Calculated properties

Crystal; Symmetry; System; Functional; Remark; Result
Ba2YTaO6; I4/m; Ta vacancy, in the growth that favours it most; r2SCAN with HSE06 band edges; further charges may be stable; "defect formation energy at the valence band maximum (q = -3) 12.79 eV; defect formation energy at the valence band maximum (q = -5) 16.78 eV"
NbFeSb; F-43m; Te-on-Sb substitution, in the growth regime where the defect forms most readily; r2SCAN with HSE06 band edges; -; "defect formation energy at the valence band maximum (q = +1) -0.20 eV; defect formation energy at the valence band maximum (q = 0) 1.06 eV"
AgMg2InS4; I-42m; Sn on In's site, in the growth that favours it most; r2SCAN with HSE06 band edges; further charges may be stable; "defect formation energy at the valence band maximum (q = +1) -1.11 eV; defect formation energy at the valence band maximum (q = -1) 3.51 eV"
CsDyS4; P4/nbm; Cl-on-S substitution, in the growth regime where the defect forms most readily; r2SCAN+rVV10 with HSE06 band edges; -; "defect formation energy at the valence band maximum (q = +1) 1.64 eV; defect formation energy at the valence band maximum (q = 0) 2.03 eV; defect formation energy at the valence band maximum (q = -1) 2.60 eV"
half-Heusler TbPtSb; -; vacancy on the Pt sublattice, in the growth regime where the defect forms most readily; r2SCAN with HSE06 band edges; -; defect formation energy at the valence band maximum (q = 0) 0.45 eV
Ag2HgGeTe2S2; C2; N on Te's site, in the growth that favours it most; r2SCAN+rVV10 with HSE06 band edges; -; "defect formation energy at the valence band maximum (q = 0) 3.54 eV; defect formation energy at the valence band maximum (q = -1) 3.62 eV"
LaMg2NbN4; Pmn21; vacancy on the Nb sublattice, in the growth regime where the defect forms most readily; r2SCAN with HSE06 band edges; further charges may be stable; "defect formation energy at the valence band maximum (q = -3) 14.32 eV; defect formation energy at the valence band maximum (q = -4) 16.17 eV; defect formation energy at the valence band maximum (q = -5) 18.71 eV"
Sr7Hf(BO3)6; R-3; vacancy on the B sublattice, in the growth regime where the defect forms most readily; r2SCAN with HSE06 band edges; further charges may be stable; "defect formation energy at the valence band maximum (q = +2) 1.19 eV; defect formation energy at the valence band maximum (q = +1) 1.80 eV; defect formation energy at the valence band maximum (q = 0) 3.29 eV; defect formation energy at the valence band maximum (q = -1) 5.66 eV; defect formation energy at the valence band maximum (q = -2) 8.94 eV; defect formation energy at the valence band maximum (q = -3) 12.02 eV"